Relaxed structures from a DFT study of interstitial P in MgZnO2 (Pmc21)

They can include metastable forms and reference structures, such as a clean host or a free molecule. Learned potentials proposed many of the starting structures, and made any amorphous part.

A periodic cell (Mg16O32PZn16, charge +3), relaxed in r2SCAN with forces of up to 0.44 eV/Å left:
65
Lattice="-6.5291 5.614 5.1527 -6.5291 5.614 -5.1527 -6.5291 -5.614 5.1527" pbc="T T T"
Mg -6.532 4.556 -2.682
O -9.858 6.501 -2.347
O -8.158 3.76 -1.956
O -4.903 3.765 -2.004
Mg -10.045 6.645 -0.445
Zn -11.701 3.591 -0.134
Zn -8.163 3.58 -0.057
Zn -4.614 3.589 -0.132
Mg -9.762 0.91 -0.039
Mg -6.553 0.914 -0.039
Mg -13.078 6.575 0.043
Zn -11.379 9.331 0.037
Mg -12.968 0.934 0.308
Mg -3.347 0.935 0.315
O -13.05 10.22 0.524
O -8.159 1.832 0.619
O -11.285 1.915 0.6
O -5.031 1.915 0.603
O -13.035 4.703 0.628
O -11.415 7.451 0.589
O -9.411 5.12 0.774
O -6.911 5.121 0.78
P -8.162 6.045 1.216
Mg -3.256 -1.058 2.466
Zn -14.683 1.882 2.49
Zn -11.239 1.924 2.53
Zn -5.078 1.925 2.531
Mg -9.764 -0.967 2.568
Mg -6.553 -0.967 2.57
Zn -8.159 1.856 2.615
Mg -16.313 4.646 2.593
Mg -13.06 4.647 2.593
Zn -11.419 7.441 2.579
Zn -14.686 7.452 2.581
O -12.985 0.885 2.814
Mg -6.476 4.722 2.945
Mg -9.841 4.722 2.96
O -4.883 -1.85 3.146
O -8.159 -1.903 3.189
O -9.765 0.882 3.231
O -6.551 0.883 3.232
O -14.687 3.703 3.165
O -11.463 3.722 3.198
O -4.854 3.724 3.198
O -8.158 3.756 3.151
O -16.3 6.517 3.162
O -13.07 6.518 3.162
O -9.954 6.582 3.499
Mg -12.8 1.026 4.715
Zn -8.158 3.674 5.144
Zn -14.685 3.788 5.119
Zn -8.158 -1.788 5.18
Mg -9.765 0.962 5.195
O -14.689 1.593 5.246
Zn -11.471 3.715 5.189
O -8.157 -3.713 5.649
O -11.429 1.837 5.744
O -9.798 4.605 5.671
O -9.81 -0.911 5.781
O -8.158 1.848 5.775
O -16.289 4.659 5.759
O -13.085 4.663 5.761
Zn -11.423 1.826 7.734
Zn -14.688 1.769 8.411
O -12.893 0.966 8.646

A periodic cell (Mg40O80PZn40, charge +3), relaxed in r2SCAN:
161
Lattice="13.0582 0 0 6.5291 5.614 -10.3053 6.5291 11.228 5.1527" pbc="T T T"
Mg 9.817 10.271 -7.755
Mg 13.037 10.27 -7.755
Mg 6.541 4.63 -7.718
Mg 9.802 4.644 -7.739
Mg 13.049 4.643 -7.739
Mg 16.311 4.627 -7.718
Zn 8.24 7.491 -7.678
Zn 11.425 7.472 -7.724
Zn 14.612 7.486 -7.678
Zn 17.956 7.482 -7.739
Mg 16.296 10.257 -7.74
Mg 19.614 10.258 -7.741
O 6.543 6.528 -7.205
O 16.309 6.525 -7.208
O 14.661 9.371 -7.158
O 17.955 9.36 -7.227
O 21.25 9.374 -7.157
O 16.321 12.138 -7.187
O 19.584 12.138 -7.187
O 13.039 12.154 -7.176
O 22.871 12.155 -7.175
O 9.822 6.486 -7.077
O 13.028 6.485 -7.077
O 11.426 9.353 -7.14
Zn 17.958 9.362 -5.254
Zn 4.899 3.789 -5.153
Zn 11.428 3.879 -5.195
Mg 6.536 6.602 -5.217
Mg 16.319 6.602 -5.22
Zn 11.428 9.338 -5.162
Zn 8.196 9.356 -5.193
Zn 14.659 9.356 -5.195
Mg 9.813 12.162 -5.21
Mg 13.041 12.162 -5.211
Mg 16.319 12.172 -5.219
Mg 19.591 12.171 -5.219
Zn 14.746 14.97 -5.164
Zn 17.952 14.981 -5.198
Zn 21.154 14.967 -5.164
Zn 8.127 3.804 -5.14
Zn 14.732 3.804 -5.141
Mg 9.805 6.563 -5.117
Mg 13.049 6.562 -5.118
Zn 24.48 14.935 -5.058
O 16.323 10.288 -4.659
O 19.59 10.288 -4.657
O 14.675 13.078 -4.671
O 17.955 13.087 -4.67
O 21.235 13.076 -4.672
O 6.522 4.753 -4.566
O 16.334 4.754 -4.567
O 8.165 7.479 -4.577
O 14.69 7.478 -4.579
O 17.956 7.495 -4.633
O 9.801 10.311 -4.561
O 13.055 10.311 -4.561
O 11.427 13.049 -4.557
O 13.085 15.878 -4.551
O 16.339 15.931 -4.553
O 19.566 15.931 -4.553
O 22.819 15.877 -4.553
O 9.804 4.663 -4.52
O 13.053 4.662 -4.52
O 11.427 7.472 -4.529
Zn 17.953 7.467 -2.667
Mg 16.304 10.25 -2.725
Mg 19.605 10.249 -2.723
Zn 14.605 13.131 -2.728
Zn 17.955 13.088 -2.715
Zn 21.306 13.131 -2.73
Zn 4.892 1.92 -2.567
Mg 6.518 4.704 -2.586
Mg 16.334 4.705 -2.587
Zn 8.162 7.458 -2.605
Zn 11.425 7.495 -2.552
Zn 14.689 7.458 -2.607
Mg 9.807 10.299 -2.61
Mg 13.045 10.298 -2.611
Zn 11.43 13.082 -2.57
Zn 8.123 1.913 -2.528
Zn 14.725 1.914 -2.532
Mg 9.794 4.643 -2.537
Mg 13.057 4.644 -2.537
O 16.275 12.133 -2.224
O 19.636 12.134 -2.224
O 17.954 9.411 -2.059
O 11.426 3.722 -1.96
O 4.896 3.796 -1.997
O 8.135 3.795 -1.987
O 14.717 3.795 -1.989
O 9.787 6.537 -1.962
O 13.063 6.538 -1.962
O 6.511 6.585 -1.975
O 16.338 6.585 -1.974
O 8.148 9.389 -1.992
O 11.425 9.392 -1.975
O 14.703 9.389 -1.993
O 9.781 12.154 -1.963
O 13.075 12.152 -1.96
O 14.707 14.949 -1.98
O 17.954 14.919 -1.98
O 21.203 14.949 -1.982
O 11.427 14.97 -1.997
Zn 11.423 1.793 -1.917
O 9.63 0.969 -1.709
O 13.219 0.97 -1.712
Mg 16.057 12.36 -0.37
Mg 19.852 12.357 -0.37
Zn 17.95 9.242 -0.177
Zn 8.468 9.213 -0.112
Zn 14.38 9.211 -0.115
Mg 3.289 0.968 -0.005
Mg 6.502 0.968 -0.005
Zn 4.896 3.746 -0.007
Zn 8.118 3.745 0.001
Zn 14.731 3.746 -0.002
Mg 9.802 6.535 0.013
Mg 13.05 6.536 0.013
Mg 6.519 6.573 -0.007
Mg 16.332 6.572 -0.006
Zn 11.426 9.364 0.001
Mg 9.832 12.24 0.006
Mg 13.022 12.239 0.009
Zn 11.426 3.785 0.074
Mg 9.696 0.967 0.244
Mg 13.153 0.967 0.241
O 17.955 12.845 0.186
O 11.425 1.849 0.537
O 4.896 1.877 0.601
O 3.284 4.728 0.589
O 6.508 4.73 0.589
O 9.77 4.682 0.594
O 13.081 4.683 0.593
O 8.154 7.486 0.576
O 11.426 7.49 0.565
O 14.699 7.486 0.578
O 17.954 7.542 0.593
O 9.796 10.361 0.602
O 13.055 10.36 0.602
O 11.426 13.146 0.593
O 14.651 13.139 0.612
O 21.26 13.139 0.609
O 1.722 1.903 0.661
O 8.069 1.902 0.662
O 16.698 10.748 0.753
O 19.21 10.748 0.754
P 17.954 11.638 1.246
Zn 4.898 7.524 2.601
Zn 8.158 7.476 2.588
Zn 11.422 7.485 2.57
Zn 14.692 7.473 2.591
Mg 9.808 10.306 2.582
Mg 13.04 10.305 2.582
Mg 6.572 10.336 2.916
Mg 16.278 10.335 2.923
O 8.194 9.365 3.131
O 11.423 9.373 3.122
O 14.655 9.364 3.131
O 17.955 9.4 3.219
O 9.816 12.163 3.176
O 13.03 12.163 3.175

A periodic cell (Mg40O80PZn40, charge +3), relaxed in r2SCAN with forces of up to 0.12 eV/Å left:
161
Lattice="13.0582 0 0 6.5291 5.614 -10.3053 6.5291 11.228 5.1527" pbc="T T T"
Zn 8.144 7.783 -8.033
Mg 6.446 4.556 -7.949
Zn 11.514 7.513 -7.755
Zn 17.623 7.645 -7.796
Mg 16.291 10.318 -7.809
Mg 13.111 4.617 -7.727
Mg 16.329 4.626 -7.742
Zn 14.635 7.458 -7.728
Mg 9.798 10.317 -7.701
Mg 13.04 10.26 -7.726
Mg 19.592 10.326 -7.672
O 9.572 6.276 -7.458
O 8.307 4.121 -7.286
O 14.697 9.349 -7.194
O 17.937 9.396 -7.166
O 13.061 12.139 -7.172
O 16.321 12.162 -7.193
O 13.019 6.492 -7.121
O 16.293 6.495 -7.115
O 11.395 9.327 -7.134
O 21.221 9.383 -7.092
O 19.59 12.181 -7.117
O 22.855 12.166 -7.116
O 7.068 6.271 -6.975
P 8.473 5.558 -6.527
Zn 18.085 14.906 -5.357
Zn 14.668 14.955 -5.335
Zn 24.447 14.96 -5.255
Zn 4.922 3.743 -5.154
Zn 11.473 3.713 -5.159
Zn 14.721 3.74 -5.164
Zn 14.695 9.371 -5.182
Mg 13.057 12.195 -5.203
Mg 16.335 12.201 -5.224
Zn 21.231 14.976 -5.174
Mg 13.041 6.56 -5.141
Mg 16.298 6.559 -5.137
Zn 11.422 9.347 -5.124
Zn 8.184 9.363 -5.078
Zn 17.937 9.378 -5.134
Mg 19.6 12.198 -5.146
Mg 22.86 12.202 -5.148
Mg 6.542 6.567 -4.909
O 16.372 15.871 -4.898
O 13.063 15.922 -4.686
Zn 8.238 3.752 -4.565
O 13.087 4.689 -4.579
O 16.357 4.693 -4.571
O 14.675 7.488 -4.594
O 17.941 7.479 -4.609
O 9.81 10.328 -4.551
O 13.064 10.329 -4.587
O 16.311 10.343 -4.585
O 19.58 10.314 -4.582
O 11.449 13.114 -4.586
O 14.701 13.132 -4.586
O 17.947 13.108 -4.582
O 21.228 13.104 -4.568
O 22.872 15.915 -4.552
O 11.426 7.468 -4.525
O 19.577 15.9 -4.544
O 6.528 4.669 -4.434
O 8.141 7.531 -4.411
Mg 9.78 6.482 -4.322
O 9.964 4.537 -4.216
Mg 16.604 15.643 -3.049
Zn 14.69 1.863 -2.656
Zn 14.718 12.908 -2.666
Zn 11.446 1.844 -2.646
Zn 4.904 1.855 -2.626
Mg 13.077 4.633 -2.62
Mg 16.331 4.643 -2.609
Zn 14.697 7.488 -2.599
Zn 17.905 7.49 -2.576
Mg 9.813 10.287 -2.573
Mg 13.067 10.288 -2.606
Mg 16.33 10.267 -2.609
Mg 19.594 10.271 -2.597
Zn 18.019 13.046 -2.595
Zn 11.406 13.101 -2.61
Zn 21.247 13.089 -2.58
Zn 8.161 1.773 -2.529
Zn 11.557 7.535 -2.5
Mg 6.475 4.626 -2.449
Zn 8.073 7.551 -2.405
Mg 9.881 4.523 -2.255
O 9.808 6.518 -2.12
O 8.134 3.691 -1.987
O 14.706 3.741 -2.049
O 6.477 6.517 -1.969
O 13.1 6.487 -1.965
O 16.31 6.509 -1.99
O 8.175 9.418 -1.977
O 11.449 9.394 -1.995
O 14.695 9.374 -2.033
O 17.956 9.365 -2.039
O 19.618 12.13 -2.009
O 9.824 12.154 -1.984
O 13.078 12.194 -2.008
O 16.341 12.165 -1.996
O 18.004 14.94 -1.997
O 11.458 14.996 -1.996
O 21.254 14.966 -1.996
O 4.856 3.707 -1.949
O 11.555 3.656 -1.884
Mg 13.039 0.942 -0.143
Mg 3.262 0.952 -0.141
Zn 14.697 3.807 -0.108
Mg 9.811 6.58 -0.089
Mg 6.506 0.916 -0.014
Mg 9.797 0.921 -0.026
Zn 4.852 3.716 0.024
Zn 8.116 3.688 0.035
Mg 6.496 6.548 0.012
Mg 13.095 6.547 0.005
Mg 16.314 6.554 -0.011
Zn 14.711 9.338 -0.045
Zn 17.951 9.34 -0.042
Zn 8.18 9.375 0.015
Zn 11.452 9.367 0.007
Mg 9.819 12.18 -0.01
Mg 13.077 12.195 -0.032
Mg 16.343 12.175 -0.017
Mg 19.613 12.161 -0.039
Zn 11.528 3.716 0.063
O 1.609 1.86 0.43
O 9.809 4.67 0.48
O 8.168 7.442 0.483
O 11.439 7.45 0.503
O 13.094 10.325 0.534
O 19.579 10.289 0.532
O 11.457 13.096 0.549
O 17.98 13.057 0.54
O 21.234 13.083 0.526
O 4.855 1.81 0.61
O 8.156 1.808 0.589
O 11.455 1.801 0.641
O 3.244 4.68 0.633
O 6.504 4.662 0.596
O 14.702 7.475 0.585
O 17.938 7.463 0.561
O 9.818 10.304 0.572
O 16.328 10.306 0.551
O 14.71 13.071 0.594
O 13.108 4.686 0.669
Zn 4.887 7.481 2.54
Zn 8.151 7.459 2.477
Zn 11.441 7.457 2.49
Mg 9.81 10.259 2.542
Mg 13.095 10.271 2.492
Mg 16.331 10.265 2.517
Mg 19.577 10.253 2.484
Zn 14.701 7.51 2.574
O 8.15 9.336 3.025
O 11.472 9.343 3.015
O 17.954 9.362 3.099
O 9.793 12.148 3.074
O 19.601 12.114 3.081
O 14.706 9.391 3.151
O 13.039 12.116 3.175
O 16.355 12.131 3.168

A periodic cell (Mg40O80PZn40, charge +5), relaxed in r2SCAN with forces of up to 0.11 eV/Å left:
161
Lattice="13.0582 0 0 6.5291 5.614 -10.3053 6.5291 11.228 5.1527" pbc="T T T"
Mg 17.574 5.462 -8.733
Mg 9.787 10.247 -7.915
Zn 14.579 7.521 -7.777
Mg 9.862 4.619 -7.7
Mg 13.128 4.666 -7.725
Zn 8.191 7.447 -7.699
Zn 11.418 7.454 -7.711
Zn 18.236 7.788 -7.673
Mg 13.067 10.269 -7.746
Mg 16.287 10.337 -7.702
Mg 19.613 10.377 -7.705
Mg 6.646 4.57 -7.519
O 11.403 9.36 -7.251
O 22.845 12.105 -7.295
O 17.552 3.994 -7.206
O 16.261 6.091 -7.221
O 21.216 9.352 -7.245
O 13.045 12.139 -7.181
O 19.605 12.222 -7.156
O 6.44 6.473 -7.117
O 9.792 6.497 -7.125
O 13.074 6.511 -7.107
O 14.702 9.33 -7.144
O 17.953 9.505 -7.093
O 16.294 12.186 -7.101
O 14.96 3.894 -6.992
P 16.253 4.657 -6.655
Zn 24.465 14.831 -5.392
Mg 22.83 12.154 -5.319
Zn 11.393 3.754 -5.163
Zn 8.177 9.389 -5.209
Zn 11.407 9.384 -5.224
Mg 13.061 12.169 -5.215
Mg 19.59 12.249 -5.189
Zn 21.252 15.014 -5.228
Zn 8.242 3.727 -5.101
O 16.338 4.707 -5.081
Mg 6.526 6.617 -5.116
Mg 9.798 6.583 -5.144
Mg 13.034 6.617 -5.139
Zn 14.683 9.369 -5.14
Zn 17.949 9.454 -5.072
Mg 16.305 12.221 -5.135
Zn 14.677 14.959 -5.115
Zn 17.962 14.973 -5.13
O 22.916 16.017 -4.899
Zn 14.428 3.59 -4.707
O 6.554 4.729 -4.565
O 8.166 7.507 -4.612
O 11.41 7.517 -4.583
O 9.791 10.338 -4.603
O 13.036 10.316 -4.593
O 19.625 10.367 -4.597
O 11.391 13.059 -4.639
O 17.954 13.1 -4.552
O 21.267 13.137 -4.616
Zn 5.029 3.632 -4.477
O 9.816 4.717 -4.514
O 13.014 4.76 -4.481
O 14.643 7.497 -4.513
O 17.983 7.538 -4.542
O 16.291 10.34 -4.544
O 14.641 13.105 -4.547
O 16.288 15.895 -4.503
O 19.634 15.89 -4.511
Mg 16.32 6.634 -4.325
O 12.799 15.935 -4.322
Zn 8.096 1.877 -2.658
Zn 11.452 1.867 -2.652
Zn 11.368 12.918 -2.721
Zn 21.266 12.952 -2.706
Zn 8.219 7.517 -2.611
Zn 11.388 7.518 -2.589
Mg 9.796 10.248 -2.636
Mg 13.035 10.303 -2.617
Mg 16.313 10.313 -2.569
Mg 19.612 10.317 -2.619
Zn 14.717 13.062 -2.574
Zn 17.961 13.108 -2.578
Zn 4.886 1.699 -2.493
Zn 14.668 1.75 -2.503
Mg 6.621 4.71 -2.532
Mg 9.811 4.653 -2.545
Mg 12.975 4.69 -2.49
Zn 14.512 7.583 -2.503
Zn 18.109 7.591 -2.51
O 4.931 3.715 -2.207
O 16.322 6.513 -2.235
O 14.618 3.692 -2.074
O 8.183 3.728 -1.985
O 9.795 6.525 -1.969
O 6.585 6.554 -1.981
O 8.165 9.386 -2.029
O 11.422 9.392 -2.001
O 14.67 9.43 -1.997
O 17.969 9.438 -2.023
O 9.79 12.138 -1.967
O 13.005 12.213 -2.008
O 16.344 12.172 -1.958
O 19.643 12.206 -2.009
O 18.057 14.99 -1.972
O 11.408 3.693 -1.916
Mg 16.302 4.587 -1.86
O 12.997 6.538 -1.926
O 14.775 14.934 -1.927
Mg 9.658 1.065 -0.277
Mg 16.31 6.689 -0.116
Mg 19.585 12.147 -0.054
Mg 6.525 0.898 0.005
Mg 13.059 0.895 -0.02
Zn 5.018 3.66 0.015
Zn 11.375 3.725 0.041
Zn 14.557 3.661 0.021
Zn 8.173 3.755 -0.004
Mg 6.567 6.59 -0.009
Mg 9.789 6.573 0.008
Mg 13.011 6.579 0.038
Zn 8.18 9.336 -0.046
Zn 11.404 9.337 -0.01
Zn 14.666 9.41 -0.003
Zn 17.957 9.398 -0.026
Mg 9.785 12.101 -0.002
Mg 13.032 12.153 -0.038
Mg 16.324 12.195 0.018
Mg 3.248 0.907 0.051
O 3.263 4.682 0.228
O 14.675 7.485 0.493
O 17.959 7.478 0.453
O 19.608 10.304 0.54
O 14.642 13.084 0.536
O 17.998 13.107 0.54
O 1.59 1.815 0.605
O 4.893 1.828 0.574
O 8.134 1.865 0.585
O 6.531 4.7 0.562
O 9.786 4.681 0.631
O 13.016 4.664 0.615
O 8.17 7.482 0.601
O 11.401 7.476 0.614
O 9.779 10.273 0.634
O 13.025 10.311 0.584
O 16.321 10.311 0.555
O 11.385 13.012 0.622
O 21.232 13.005 0.627
O 11.336 1.685 0.729
Zn 4.906 7.434 2.44
Zn 14.697 7.52 2.49
Mg 6.53 10.249 2.487
Mg 13.043 10.24 2.548
Mg 16.319 10.275 2.521
Zn 8.149 7.512 2.579
Zn 11.397 7.513 2.594
Mg 9.767 10.223 2.601
O 17.965 9.32 3.002
O 16.307 12.19 2.976
O 14.694 9.369 3.1
O 8.105 9.388 3.236
O 11.416 9.386 3.203
O 9.765 12.099 3.24
O 13.079 12.106 3.199
O 19.541 12.089 3.199

A periodic cell (Mg16O32PZn16, charge +5), relaxed in r2SCAN with forces of up to 0.32 eV/Å left:
65
Lattice="-6.5291 5.614 5.1527 -6.5291 5.614 -5.1527 -6.5291 -5.614 5.1527" pbc="T T T"
Mg -9.741 4.739 -2.473
Mg -6.502 4.663 -2.508
O -4.909 3.704 -1.963
O -8.132 3.81 -1.914
O -9.668 6.744 -1.788
Mg -12.898 0.946 -0.012
Mg -9.673 0.918 0.027
Mg -6.527 0.892 -0.011
Mg -3.321 0.927 -0.024
Zn -8.094 3.707 0.049
Zn -5.064 3.661 0.008
Zn -11.219 3.636 0.093
Mg -13.037 6.665 0.136
Zn -11.717 9.269 0.058
Mg -9.753 6.473 0.231
O -13.013 4.672 0.363
O -11.306 1.785 0.645
O -8.076 1.829 0.626
O -4.911 1.82 0.628
O -11.326 7.512 0.622
O -9.695 4.65 0.719
O -6.507 4.756 0.682
O -13.065 10.375 0.678
Zn -14.499 1.666 2.347
Mg -13.02 4.648 2.508
O -8.12 -1.849 2.576
Zn -4.946 1.804 2.563
Zn -11.362 1.877 2.608
Zn -8.085 1.937 2.589
O -14.792 3.745 2.574
Mg -6.474 4.652 2.633
Zn -11.454 7.47 2.625
Mg -9.755 4.581 2.667
Zn -14.66 7.548 2.678
O -9.798 6.517 3.137
O -12.998 0.931 3.229
O -9.708 0.982 3.161
O -11.447 3.76 3.219
O -4.713 3.778 3.233
O -16.276 6.545 3.22
O -13.041 6.472 3.174
O -4.791 -1.822 3.27
Mg -9.826 -0.917 3.28
O -6.501 0.988 3.313
O -8.086 3.786 3.28
Mg -6.446 -0.922 3.353
Zn -15.992 3.085 3.937
Mg -9.712 1.171 5.105
Mg -12.947 0.99 5.186
Zn -11.323 3.717 5.171
Zn -8.198 3.803 5.252
O -9.799 -0.856 5.375
O -8.12 -3.825 5.508
Zn -8.172 -1.907 5.643
O -15.817 4.448 5.581
O -14.59 2.264 5.707
O -11.367 1.899 5.797
O -13.281 4.506 5.775
O -8.116 1.938 5.851
O -9.834 4.754 5.858
P -14.556 3.76 6.151
Mg -9.901 -0.682 7.373
Zn -11.299 1.974 7.765
Zn -14.623 1.635 8.18
O -12.912 0.938 8.326

A periodic cell (Mg40O80PZn40, atomic moments summing to 0.6 μB), relaxed in r2SCAN:
161
Lattice="13.0582 0 0 6.5291 5.614 -10.3053 6.5291 11.228 5.1527" pbc="T T T"
Mg 13.057 4.632 -7.767
Mg 6.529 4.665 -7.721
Mg 9.78 4.672 -7.697
Mg 16.336 4.669 -7.695
Zn 8.154 7.498 -7.735
Zn 17.965 7.5 -7.739
Mg 9.793 10.286 -7.706
Mg 13.059 10.28 -7.699
Mg 16.322 10.285 -7.708
Mg 19.587 10.3 -7.74
Zn 11.37 7.528 -7.628
Zn 14.747 7.524 -7.628
O 13.057 6.523 -7.204
O 6.529 6.537 -7.127
O 9.758 6.534 -7.091
O 16.361 6.532 -7.092
O 11.427 9.405 -7.076
O 14.69 9.403 -7.075
O 17.964 9.379 -7.15
O 21.209 9.378 -7.148
O 13.058 12.153 -7.096
O 16.334 12.168 -7.128
O 19.586 12.179 -7.145
O 22.844 12.166 -7.123
Zn 11.43 3.745 -5.158
Zn 14.678 3.746 -5.159
Mg 6.528 6.589 -5.161
Mg 13.057 6.554 -5.21
Zn 8.146 9.37 -5.166
Zn 17.966 9.37 -5.168
Mg 16.323 12.193 -5.164
Mg 19.588 12.195 -5.174
Mg 22.852 12.194 -5.16
Zn 4.867 3.824 -5.142
Zn 8.194 3.833 -5.145
Mg 9.781 6.599 -5.134
Mg 16.336 6.595 -5.135
Zn 11.437 9.385 -5.079
Zn 14.677 9.384 -5.079
Mg 13.059 12.184 -5.122
Zn 17.872 14.928 -5.069
Zn 21.295 14.929 -5.064
Zn 14.683 14.973 -5.133
Zn 24.488 14.972 -5.132
O 9.83 4.734 -4.551
O 13.055 4.701 -4.563
O 16.286 4.728 -4.554
O 8.149 7.495 -4.559
O 11.441 7.467 -4.609
O 14.676 7.465 -4.61
O 17.966 7.496 -4.559
O 9.769 10.329 -4.574
O 16.345 10.329 -4.574
O 19.585 10.33 -4.556
O 19.584 15.929 -4.636
O 6.529 4.723 -4.542
O 13.057 10.335 -4.466
O 11.424 13.09 -4.539
O 14.695 13.09 -4.542
O 17.956 13.062 -4.526
O 21.218 13.061 -4.523
O 13.057 15.926 -4.537
O 16.298 15.939 -4.508
O 22.874 15.937 -4.506
Zn 11.414 1.856 -2.56
Zn 14.703 1.858 -2.562
Mg 9.797 4.639 -2.587
Mg 13.057 4.642 -2.586
Mg 16.318 4.637 -2.589
Mg 6.529 4.667 -2.567
Zn 11.419 7.409 -2.622
Zn 14.696 7.407 -2.623
Zn 8.149 7.486 -2.575
Zn 17.965 7.486 -2.574
Mg 9.746 10.29 -2.62
Mg 16.368 10.289 -2.619
Mg 19.585 10.284 -2.592
Zn 11.42 13.092 -2.555
Zn 14.705 13.094 -2.558
Zn 4.942 1.869 -2.523
Zn 8.116 1.87 -2.526
Mg 13.058 10.238 -2.477
Zn 17.952 13.079 -2.538
Zn 21.222 13.078 -2.535
O 11.336 9.301 -2.114
O 14.778 9.299 -2.116
O 11.427 3.744 -1.992
O 14.689 3.744 -1.991
O 4.893 3.78 -1.979
O 8.165 3.781 -1.979
O 6.528 6.534 -1.957
O 9.77 6.508 -1.991
O 13.057 6.512 -1.981
O 16.344 6.506 -1.993
O 8.141 9.369 -1.99
O 17.973 9.368 -1.99
O 11.435 14.978 -1.974
O 14.682 14.98 -1.977
O 17.954 14.98 -2.007
O 21.218 14.98 -2.007
O 9.8 12.135 -1.942
O 16.319 12.134 -1.942
O 19.586 12.138 -1.941
O 13.062 12.154 -1.911
O 6.528 1.177 -1.59
Zn 11.06 9.178 -0.14
Zn 15.048 9.16 -0.141
Mg 3.263 0.961 0.014
Mg 9.796 0.958 0.015
Mg 13.059 0.952 -0.002
Zn 4.913 3.718 -0.001
Zn 8.152 3.716 -0.003
Zn 11.428 3.744 0.003
Zn 14.699 3.743 0.004
Mg 6.532 6.53 0.013
Mg 9.723 6.469 -0.021
Mg 13.06 6.547 -0.005
Mg 16.4 6.464 -0.023
Zn 8.084 9.323 -0.006
Zn 18.025 9.324 -0.006
Mg 9.792 12.187 0.034
Mg 16.323 12.186 0.034
Mg 19.587 12.178 0.03
Mg 13.063 12.524 0.014
Mg 6.529 1.076 0.328
P 13.06 9.847 0.51
O 1.625 1.855 0.586
O 11.435 1.855 0.583
O 3.287 4.638 0.63
O 9.778 4.639 0.627
O 6.532 4.67 0.634
O 13.062 4.678 0.598
O 11.341 7.329 0.559
O 14.783 7.314 0.564
O 8.15 7.452 0.596
O 17.97 7.451 0.595
O 9.669 10.307 0.62
O 16.434 10.302 0.616
O 19.583 10.315 0.641
O 17.961 13.1 0.597
O 21.214 13.102 0.596
O 11.361 13.198 0.631
O 14.763 13.211 0.628
O 4.822 1.892 0.708
O 8.237 1.891 0.709
O 13.098 11.145 1.415
Zn 11.433 7.531 2.537
Zn 14.687 7.525 2.539
Zn 4.896 7.484 2.59
Zn 8.162 7.484 2.591
Mg 6.527 10.267 2.607
Mg 9.799 10.267 2.588
Mg 16.31 10.265 2.586
O 8.163 9.364 3.188
O 17.949 9.364 3.187
O 9.815 12.14 3.191
O 16.3 12.138 3.191
O 19.588 12.145 3.18
O 11.411 9.376 3.254
O 14.705 9.367 3.26
Mg 13.061 10.452 3.265

A periodic cell (Mg16O32PZn16, charge +2, atomic moments summing to 0.7 μB), relaxed in r2SCAN with forces of up to 0.55 eV/Å left:
65
Lattice="-6.5291 5.614 5.1527 -6.5291 5.614 -5.1527 -6.5291 -5.614 5.1527" pbc="T T T"
Mg -6.499 4.684 -2.673
O -4.586 3.826 -2.584
Mg -9.764 4.659 -2.542
O -8.086 3.8 -1.981
O -9.779 6.531 -1.937
Zn -11.873 9.127 -0.368
Mg -3.244 0.925 -0.01
Mg -13.049 0.968 0.029
Mg -9.758 1.176 0.014
Zn -8.156 3.833 -0.007
Mg -9.804 6.554 0.017
Mg -6.551 0.968 0.057
Zn -11.436 3.803 0.058
Zn -4.907 3.687 0.499
O -11.541 7.35 0.53
O -13.117 10.301 0.524
O -4.873 1.811 0.584
O -11.438 1.907 0.62
O -8.109 1.988 0.609
O -9.787 4.707 0.637
O -6.486 4.725 0.561
O -13.081 4.681 0.711
O -9.487 -0.333 1.266
Mg -6.614 4.77 2.528
Zn -11.453 7.287 2.518
Mg -6.52 -0.97 2.596
Zn -4.899 1.709 2.584
Zn -14.668 1.82 2.631
Zn -11.382 1.92 2.603
Zn -8.177 1.933 2.587
Mg -9.8 4.657 2.596
Mg -13.072 4.672 2.659
Zn -14.662 7.527 2.666
O -4.946 3.734 2.904
O -4.874 -1.816 3.232
O -12.991 0.9 3.156
O -6.58 0.908 3.186
O -14.725 3.744 3.22
O -11.441 3.797 3.211
O -8.148 3.807 3.182
O -16.323 6.527 3.203
O -9.796 6.549 3.171
O -13.063 6.55 3.25
O -8.092 -1.881 3.308
Mg -9.606 -0.688 3.435
O -9.78 1.211 3.486
Mg -12.988 0.946 5.114
Zn -14.439 3.573 5.136
Zn -8.247 3.746 5.147
Mg -6.648 0.863 5.153
Zn -11.407 3.773 5.179
Zn -8.037 -1.994 5.274
Mg -9.822 1.166 5.423
O -9.783 -0.868 5.594
O -14.637 1.762 5.74
O -8.172 -3.815 5.816
O -13.054 4.706 5.783
O -9.81 4.703 5.801
O -11.506 1.939 5.869
O -8.118 1.916 5.856
P -16.765 3.934 6.325
Mg -9.768 -0.934 7.708
Zn -14.701 1.904 7.737
Zn -11.475 1.921 7.839
O -13.084 0.958 8.38
